## CCrHfN (Cm, no. 8), substitutional vanadium on the Cr site, 1/8 substitution
PBEsol results
remark: doubtful: the moment doesn't fit the electron count, so bands are partly filled on this k-mesh
theoretical gap between filled and empty levels: 0.000 eV